## polar o-ZrO2 co-doped with cation-site Y (6.25%) and anion-site F (3.12%), zero stress, single Zr30Y2O62F2 SQS, homogeneous polarization switching via Pbcm, O ions crossing the cation planes
r²SCAN results
remark: the same calculation in r2SCAN+rVV10 missed its lab check; real films switch at far lower fields
intrinsic coercive field from the maximum slope of the switching path, forward: 14.3 MV/cm
ideal coercive field from the steepest point of the switching energy profile, backward: 14.4 MV/cm

## polar orthorhombic (Pca21) Hf0.5Zr0.5O2 with Gd on 6.25% of the cation sites and compensating vacancies on 1.56% of the O sites, fully relaxed, one Hf15Zr15Gd2O63 SQS, uniform switching through the tetragonal P4_2/nmc structure
PBEsol results
remark: the same calculation in r2SCAN+rVV10 missed its lab check; the tetragonal structure is distorted; real films switch at far lower fields
intrinsic coercive field from the maximum slope of the switching path, forward: 11.2 MV/cm
ideal coercive field from the steepest point of the switching energy profile, backward: 7.7 MV/cm

## wurtzite Al0.83Sc0.17N with In on 2.08% of the cation sites, stress-free, one quasi-random Al39Sc8InN48 cell, uniform polarization reversal through the layered hexagonal structure
r²SCAN+rVV10 results
remark: this method missed its lab check; real films switch at far lower fields
intrinsic coercive field from the maximum slope of the switching path, forward: 22.0 MV/cm
ideal coercive field from the steepest point of the switching energy profile, backward: 22.1 MV/cm

## polar orthorhombic (Pca21) ZrO2 with Dy on 6.25% of the cation sites and compensating vacancies on 1.56% of the O sites, zero stress, single Zr30Dy2O63 SQS, homogeneous polarization switching via Pbcm, O ions crossing the cation planes
PBEsol results
remark: the same calculation in r2SCAN+rVV10 missed its lab check; real films switch at far lower fields
intrinsic coercive field from the maximum slope of the switching path, forward: 15.5 MV/cm
ideal coercive field from the steepest point of the switching energy profile, backward: 14.6 MV/cm

## wurtzite-structure GaN containing 16.7 at.% calcium and 16.7 at.% zirconium relative to total cations, zero stress, single Ga32Ca8Zr8N48 SQS, homogeneous polarization switching via the nonpolar h-BN-like phase
r²SCAN+rVV10 results
remark: this method missed its lab check; real films switch at far lower fields
intrinsic coercive field from the maximum slope of the switching path, forward: 21.8 MV/cm
ideal coercive field from the steepest point of the switching energy profile, backward: 22.2 MV/cm

## polar o-Hf0.5Zr0.5O2 co-doped with cation-site Y (6.25%) and anion-site F (3.12%), fully relaxed, one Hf15Zr15Y2O62F2 SQS, uniform switching through the tetragonal P4_2/nmc structure
r²SCAN results
remark: the same calculation in r2SCAN+rVV10 missed its lab check; real films switch at far lower fields
intrinsic coercive field from the maximum slope of the switching path, forward: 12.8 MV/cm
ideal coercive field from the steepest point of the switching energy profile, backward: 11.8 MV/cm

## polar orthorhombic (space group No. 29) ZrO2 co-substituted with La (6.25% of cation sites) and Ge (3.12% of cation sites) plus compensating O-site vacancies (1.56% of O sites), fully relaxed at zero stress, one Zr29La2GeO63 special quasirandom structure, uniform switching path that exchanges the polar and spacer layers
PBEsol results
remark: the same calculation in r2SCAN+rVV10 missed its lab check; includes an atom's hop to another site; real films switch at far lower fields
intrinsic coercive field from the maximum slope of the switching path, forward: 12.1 MV/cm
ideal coercive field from the steepest point of the switching energy profile, backward: 6.5 MV/cm

## polar orthorhombic (Pca21) HfO2 with Ca on 3.12% of the cation sites and compensating vacancies on 1.56% of the O sites, (111) film, -1% biaxial strain, Hf31CaO63 SQS cell, homogeneous polarization switching via Pbcm with O crossing the cation planes
r²SCAN results
remark: the same calculation in r2SCAN+rVV10 missed its lab check; real films switch at far lower fields
intrinsic coercive field from the maximum slope of the switching path, forward: 20.2 MV/cm
ideal coercive field from the steepest point of the switching energy profile, backward: 19.6 MV/cm

## polar orthorhombic (Pca21) ZrO2 with Sr on 3.12% of the cation sites and compensating vacancies on 1.56% of the O sites, (001) film at -1% biaxial strain, one quasi-random Zr31SrO63 cell, uniform polarization reversal with the polar and spacer layers swapping roles
r²SCAN+rVV10 results
remark: this method missed its lab check; real films switch at far lower fields
intrinsic coercive field from the maximum slope of the switching path, forward: 9.0 MV/cm
ideal coercive field from the steepest point of the switching energy profile, backward: 7.3 MV/cm

## polar Pca2₁ phase of Hf0.5Zr0.5O2 with 6.25 cat.% Ti, (111) film, +3% biaxial strain, Hf15Zr15Ti2O64 SQS cell, homogeneous polarization switching via Pbcm with O crossing the cation planes
LDA results
remark: the same calculation in r2SCAN+rVV10 missed its lab check; real films switch at far lower fields
intrinsic coercive field from the maximum slope of the switching path, forward: 16.1 MV/cm
ideal coercive field from the steepest point of the switching energy profile, backward: 17.4 MV/cm

## wurtzite Al0.75Sc0.25N with 4.17% Zn on the cation sublattice and 4.17% O on the anion sublattice, zero stress, single Al34Sc12Zn2N46O2 SQS, homogeneous polarization switching via the nonpolar h-BN-like phase
PBEsol results
remark: the same calculation in r2SCAN+rVV10 missed its lab check; real films switch at far lower fields
intrinsic coercive field from the maximum slope of the switching path, forward: 14.5 MV/cm
ideal coercive field from the steepest point of the switching energy profile, backward: 13.9 MV/cm

## ZrO2 (polar orthorhombic, No. 29) doped with Lu and Nb on 12.5% and 12.5% of the cation sites respectively, fully relaxed, one Zr24Lu4Nb4O64 SQS, uniform switching through the tetragonal P4_2/nmc structure
PBEsol results
remark: the same calculation in r2SCAN+rVV10 missed its lab check; real films switch at far lower fields
intrinsic coercive field from the maximum slope of the switching path, forward: 8.4 MV/cm
ideal coercive field from the steepest point of the switching energy profile, backward: 9.4 MV/cm

## polar o-ZrO2 co-doped with cation-site Ga (3.12%) and anion-site F (1.56%), fully relaxed, one Zr31GaO63F SQS, uniform switching through the tetragonal P4_2/nmc structure
LDA results
remark: the same calculation in r2SCAN+rVV10 missed its lab check; real films switch at far lower fields
intrinsic coercive field from the maximum slope of the switching path, forward: 9.1 MV/cm
ideal coercive field from the steepest point of the switching energy profile, backward: 7.9 MV/cm

## polar Pca2₁ phase of HfO2 with 9.38 cat.% Ti, fully relaxed, one Hf29Ti3O64 SQS, uniform switching through the tetragonal P4_2/nmc structure
PBEsol results
remark: the same calculation in r2SCAN+rVV10 missed its lab check; the tetragonal structure is distorted; real films switch at far lower fields
intrinsic coercive field from the maximum slope of the switching path, forward: 11.6 MV/cm
ideal coercive field from the steepest point of the switching energy profile, backward: 17.8 MV/cm

## polar Pca2₁ phase of ZrO2 with 6.25 cat.% Si, (111) film, +1% biaxial strain, Zr30Si2O64 SQS cell, homogeneous polarization switching with polar and spacer layers interchanged
r²SCAN+rVV10 results
remark: this method missed its lab check; the polar phase is strongly distorted; real films switch at far lower fields
intrinsic coercive field from the maximum slope of the switching path, forward: 7.6 MV/cm
ideal coercive field from the steepest point of the switching energy profile, backward: 21.4 MV/cm

## polar orthorhombic (Pca21) HfO2 with Mg on 3.12% of the cation sites and compensating vacancies on 1.56% of the O sites, (111) film, -1% biaxial strain, Hf31MgO63 SQS cell, homogeneous polarization switching with polar and spacer layers interchanged
r²SCAN+rVV10 results
remark: this method missed its lab check; another path to the same state is lower; real films switch at far lower fields
intrinsic coercive field from the maximum slope of the switching path, forward: 14.7 MV/cm
ideal coercive field from the steepest point of the switching energy profile, backward: 11.2 MV/cm

## polar o-Hf0.5Zr0.5O2 (Pca2_1) with a cation sublattice that is 12.5% Nb and 3.12% vacant, the vacancies compensating the Nb, fully relaxed at zero stress, one Zr14Hf13Nb4O64 special quasirandom structure, uniform switching path that exchanges the polar and spacer layers
r²SCAN results
remark: the same calculation in r2SCAN+rVV10 missed its lab check; real films switch at far lower fields
intrinsic coercive field from the maximum slope of the switching path, forward: 8.7 MV/cm
ideal coercive field from the steepest point of the switching energy profile, backward: 7.6 MV/cm

## polar orthorhombic (Pca21) ZrO2 with Sr on 6.25% of the cation sites and compensating vacancies on 3.12% of the O sites, with the dopants filling adjacent cation planes in turn, normal to the polar phase's b axis, stress-free, Zr30Sr2O62 cell, uniform polarization reversal with oxygen crossing the cation planes, through Pbcm
LDA results
remark: the same calculation in r2SCAN+rVV10 missed its lab check; real films switch at far lower fields
intrinsic coercive field from the maximum slope of the switching path, forward: 19.2 MV/cm
ideal coercive field from the steepest point of the switching energy profile, backward: 19.2 MV/cm

## Sc-substituted polar orthorhombic Hf0.5Zr0.5O2 with Sc on 6.25% of cation sites, having compensating vacancies on 1.56% and uncompensated vacancies on 3.12% of its O sites, zero stress, single Hf15Zr15Sc2O61 SQS, homogeneous polarization switching via Pbcm, O ions crossing the cation planes
LDA results
remark: the same calculation in r2SCAN+rVV10 missed its lab check; real films switch at far lower fields
intrinsic coercive field from the maximum slope of the switching path, forward: 15.2 MV/cm
ideal coercive field from the steepest point of the switching energy profile, backward: 14.7 MV/cm

## polar orthorhombic (Pca21) Hf0.5Zr0.5O2 with Cd on 6.25% of the cation sites and compensating vacancies on 3.12% of the O sites, zero stress, single Hf15Zr15Cd2O62 SQS, homogeneous polarization switching via Pbcm, O ions crossing the cation planes
PBEsol results
remark: the same calculation in r2SCAN+rVV10 missed its lab check; real films switch at far lower fields
intrinsic coercive field from the maximum slope of the switching path, forward: 17.6 MV/cm
ideal coercive field from the steepest point of the switching energy profile, backward: 17.6 MV/cm

## HfO2 (polar orthorhombic, No. 29) doped with Ga and Ta on 12.5% and 12.5% of the cation sites respectively, fully relaxed at zero stress, one Hf24Ga4Ta4O64 special quasirandom structure, uniform switching path that exchanges the polar and spacer layers
r²SCAN results
remark: the same calculation in r2SCAN+rVV10 missed its lab check; real films switch at far lower fields
intrinsic coercive field from the maximum slope of the switching path, forward: 14.0 MV/cm
ideal coercive field from the steepest point of the switching energy profile, backward: 9.4 MV/cm

## polar orthorhombic (Pca21) HfO2 with Sc on 12.5% of the cation sites and Ta on 12.5% of the cation sites, stress-free, one quasi-random Hf24Sc4Ta4O64 cell, uniform polarization reversal with oxygen crossing the cation planes, through Pbcm
LDA results
remark: the same calculation in r2SCAN+rVV10 missed its lab check; real films switch at far lower fields
intrinsic coercive field from the maximum slope of the switching path, forward: 19.5 MV/cm
ideal coercive field from the steepest point of the switching energy profile, backward: 18.4 MV/cm

## polar orthorhombic (Pca21) ZrO2 with Ge on 6.25% of the cation sites, (001) film at -2% biaxial strain, one quasi-random Zr30Ge2O64 cell, uniform polarization reversal with oxygen crossing the cation planes, through Pbcm
r²SCAN results
remark: the same calculation in r2SCAN+rVV10 missed its lab check; real films switch at far lower fields
intrinsic coercive field from the maximum slope of the switching path, forward: 14.7 MV/cm
ideal coercive field from the steepest point of the switching energy profile, backward: 14.9 MV/cm

## polar Pca2₁ phase of Hf0.5Zr0.5O2 with 25 cat.% Ce, fully relaxed, one Hf12Zr12Ce8O64 SQS, uniform switching through the tetragonal P4_2/nmc structure
PBEsol results
remark: the same calculation in r2SCAN+rVV10 missed its lab check; real films switch at far lower fields
intrinsic coercive field from the maximum slope of the switching path, forward: 4.4 MV/cm
ideal coercive field from the steepest point of the switching energy profile, backward: 4.1 MV/cm